Simulation summary

Crystal, Space group, Method, Result
Ge2O6SnZn, C2/c, r²SCAN, electron density-of-states effective mass 2.0 m₀; effective conduction band density of states (300 K) 7.3e+19 cm⁻³; spacing of the two lowest CBs 0.77 eV; effective hole mass 3.1 m₀; DOS effective mass m*_DOS (holes) 3.2 m₀; VB effective density of states at 300 K 1.4e+20 cm⁻³
rubidium silver phosphide (Rb5AgP2), P6_3/mmc, r²SCAN+rVV10, shortest Ag–P bond length 2.42 Å; shortest Rb–P bond length 3.35 Å; shortest Rb–Ag bond length 3.39 Å
C12H14AgF6N6P, C2/c, r²SCAN+rVV10, shortest C–H bond length 1.08 Å; shortest C–N bond length 1.33 Å; shortest P–F bond length 1.61 Å; shortest Ag–N bond length 2.11 Å
TeSe2, P1, r²SCAN with spin–orbit coupling, energy separation of the spin-split valence bands 160 meV; conduction-band spin splitting 30 meV
Tl3Nd2HoS6, C2/m, r²SCAN+rVV10 shifted to the HSE06 gap, "real part of the refractive index for E ∥ b at 589 nm 2.76; refractive index n_a at 589 nm 2.76; RI (λ = 589 nm, ⊥ ab plane) 2.82"
lanthanum manganite, P4/mbm, r²SCAN+U, magnetic moment per atom 0.80 Bohr magnetons per atom
CaMgGe2S6, C2/c, r²SCAN, ΔE(VB1–VB2) 0.33 eV
Pd4InSn12 intermetallic, Im-3, r²SCAN, DOS at the Fermi level (SOC included) 0.39 per eV per atom
cesium thallium lead bromide (CsTlPb2Br6), R3, r²SCAN+rVV10, electron density-of-states effective mass 1.8 m₀; effective conduction band density of states (300 K) 6.1e+19 cm⁻³; spacing of the two lowest CBs 0.01 eV; effective hole mass 0.37 m₀; DOS effective mass m*_DOS (holes) 0.36 m₀; VB effective density of states at 300 K 5.4e+18 cm⁻³
BiSb2Sc6Te3, C2/m, r²SCAN+rVV10, Bader volume averaged over Sc sites 12.4 Å^3; Bader volume averaged over Bi sites 39.2 Å^3; Bader volume averaged over Sb sites 38.2 Å^3; Bader volume averaged over Te sites 38.5 Å^3
AsSbSnZn, Cc, r²SCAN+rVV10, E_f -0.15 eV atom⁻¹
radium vanadium oxide (RaV2O5), Pmmn, r²SCAN+U shifted to the HSE06 gap, refractive index n_a at 589 nm 2.00; real part of the refractive index for E ∥ b at 589 nm 1.99; index of refraction along c at a wavelength of 589 nm 2.12
tantalum vanadium gallium nitride (Ta2V4Ga3N3), C2/c, r²SCAN, shortest V–N bond length 2.02 Å; shortest Ta–N bond length 2.13 Å; shortest V–Ga bond length 2.68 Å
Y10RuGa3 intermetallic, P6_3/mmc, r²SCAN, absolute value of the nuclear quadrupole coupling constant of gallium 16.7 MHz; max. NQR freq. (Ga) 9.20 MHz
Th(C2O4)2·4H2O, C2/c, r²SCAN+rVV10, electron effective mass m_e* at 4° from c 1.8 m₀; effective mass of electrons at an angle of 4° to the normal of the (100) plane 4.3 m₀; electron effective mass along b 5.9 m₀
Ag2S2SeTe, Cmc2_1, r²SCAN+rVV10, "m*_h,a 0.65 m₀; effective hole mass along the crystallographic c axis 1.6 m₀; hole effective mass along b 1.9 m₀"